Calculated properties

According to HSE06+D3(BJ), diarsenic pentasulfide (C2/c, monoclinic) has a calculated widest gap near the Fermi level of 2.204 eV and a calculated gap between filled and empty levels of 2.204 eV. Experimentally, As2S5 (amorphous) has an optical gap of 2.2 eV (optical absorption edge).
At the PBEsol+DMFT level, HfV6P4 (P-6m2, hexagonal) shows a largest lasting moment of a d shell in the paramagnet of 0.306 μB and a largest instantaneous moment of a d shell of 1.858 μB.
According to LDA, the neutral yttrium vacancy (V_Y) (3-fold site) in Y3Si (Pnma, orthorhombic) (supercell of 32 atoms, under yttrium-rich conditions) (remark: doubtful: it includes the strain energy of another functional's geometry) has a defect formation energy of 2.52 eV.
According to HISS, the (10-10) caesium magnesium bromide surface (P63/mmc, hexagonal) (13.1 Å thick film) has an electron affinity of 1.12 eV.
At the PBEsol level, the (100) surface of TiVW (P4/nmm) (7.7 Å film) shows a surface energy of 2.68 J/m².
At the AK13 level, a substitutional manganese impurity at the silicon site (Mn_Si) in Si2CN4 (Aea2, orthorhombic) (25% Mn doping) (remark: doubtful) shows a calculated widest gap near the Fermi level of 1.947 eV.
According to vdW-DF3-opt2, the (010) NaSnF2Cl surface (P21/m, monoclinic) (9.9 Å thick film) has an electron affinity of 2.20 eV.
At the SG4 level, Pt2Au (P-3m1, trigonal) shows an energy of formation of 0.04 eV per atom.
At the HSE06 level, the (100) ordered PdSe0.5S1.5 surface (P21, monoclinic) (11.5 Å thick film) shows a surface energy of 0.55 J/m².
At the HSEsol level, the (100) FePdNi4 surface (C2/m, monoclinic) (15.1 Å thick film) shows a net moment of 1.14 μB per atom.
At the HSE12s level, a substitutional phosphorus impurity at the tellurium site (P_Te) in Y4As3Te (Pmmm, orthorhombic) (sublattice concentration 1/4) shows a density of states within about 0.4 eV of the Fermi level of 0.179 states/eV per atom.
At the HSE12s level, the (100) ScZr2Au6 surface (C2/m, monoclinic) (6.5 Å thick film) shows a density of states within about 0.2 eV of the Fermi level of 0.508 states/eV per atom.